First-principles data

The (101) surface of Rh5AgIn4 in P4/mmm (9.4 Å film) was studied in MACE-MPA-0 (machine-learned potential), where its γ_surf equals 1.67 J/m².

the (112̄0) rhombohedral In₄CdP₄Se surface in R3m (6.3 Å film) was studied in DFT (r2SCAN), where its γ_surf equals 0.69 J/m².

Within r2SCAN+SOC, the (101̄0) hexagonal Al₃ZnNb₂ surface in P6₃/mmc (4.4 Å film) is found to have a γ_surf of 2.05 J/m².

the (110) monoclinic InTlF₃ surface in C2/m (12.5 Å film) was studied in DFT (PBEsol), where its γ_surf equals 0.20 J/m².

The (010) surface of Au2ZnAl2 in Pmmn (6.5 Å film) was studied in HISS+SOC (remark: doubtful: it includes the strain energy of another functional's geometry), where its γ_surf equals 1.16 J/m².

the (010) monoclinic Sn₂Ni₃CuAu surface in Cm (7.8 Å film) was studied in DFT (PBEsol), where its γ_surf equals 1.27 J/m².

the (110) tetragonal Al₂NiNb surface in P4/mmm (4.0 Å film) was studied in hybrid DFT (HSE06) (remark: doubtful: it includes the strain energy of another functional's geometry), where its γ_surf equals 1.88 J/m².

Within r2SCAN+SOC, the (001) orthorhombic Ti₂HfSb surface in Cmcm (7.8 Å film) (remark: doubtful: it includes the strain energy of another functional's geometry) is found to have a γ_surf of 1.88 J/m².

the (110) cubic SnZnRhIr surface in F4̄3m (4.4 Å film) was studied in TM (remark: doubtful: it includes the strain energy of another functional's geometry), where its γ_surf equals 1.80 J/m².

the (110) tetragonal Ni₂PdCo₃ surface in P4/mmm (3.5 Å film) was studied in PET-OMat-S (machine-learned potential), where its γ_surf equals 2.07 J/m².

Within hybrid DFT (HSE06), the (010) surface of IrP2 in P21/c (5.8 Å film) (remark: doubtful: it includes the strain energy of another functional's geometry) is found to have a γ_surf of 1.80 J/m².

the (100) tetragonal Pt₈Ti surface in I4/mmm (16.6 Å film) was studied in DFT (PBEsol), where its γ_surf equals 2.52 J/m².

Within DFT (PBEsol), the (010) orthorhombic AlScGe surface in Cmcm (4.9 Å film) is found to have a γ_surf of 1.34 J/m².

Within rigid-ion Morse (force field), the (112̄0) hexagonal ordered Ba₀.₅Sr₀.₅O surface in P6̄m2 (5.5 Å film) is found to have a γ_surf of 1.00 J/m².

Within DFT (r2SCAN), the (010) monoclinic AlCuPt₄Co₂ surface in Cm (4.1 Å film) is found to have a γ_surf of 1.94 J/m².

Within MACE-MPA-0 (machine-learned potential), the (101̄0) hexagonal PdRhAs surface in P6̄2m (22.3 Å film) is found to have a γ_surf of 1.17 J/m².

Within r2SCAN+SOC, the (112̄0) hexagonal ordered W₀.₅Mo₀.₅Ge surface in P6̄m2 (6.3 Å film) (remark: doubtful: it includes the strain energy of another functional's geometry) is found to have a γ_surf of 2.19 J/m².

the (010) monoclinic K₂N₂Cl surface in C2/m (10.5 Å film) was studied in DFT (r2SCAN), where its γ_surf equals 0.28 J/m².

Within r2SCAN+rVV10, the (0001) rhombohedral In₂Au₂Ni₃ surface in R3̄m (13.3 Å film) is found to have a γ_surf of 1.49 J/m².

The (110) surface of CsPbI3 in Cmcm (9.0 Å film) was studied in DFT (LDA) (remark: doubtful: it includes the strain energy of another functional's geometry), where its γ_surf equals 0.20 J/m².

Within hybrid DFT (HSE06), the (100) orthorhombic PbBa₂F₆ surface in Immm (8.6 Å film) is found to have a γ_surf of 0.36 J/m².

Within HSEsol, the (11-20) surface of CdInSbS in R3m (4.4 Å film) (remark: doubtful: it includes the strain energy of another functional's geometry) is found to have a γ_surf of 0.31 J/m².

Within hybrid DFT (HSE06), the (001) orthorhombic MoTi₂Ge₂Si₄ surface in C222 (13.1 Å film) (remark: doubtful: it includes the strain energy of another functional's geometry) is found to have a γ_surf of 2.28 J/m².

the (112̄0) hexagonal Hf₄GePN₂ surface in P6̄m2 (6.6 Å film) was studied in DFT (PBEsol), where its γ_surf equals 2.05 J/m².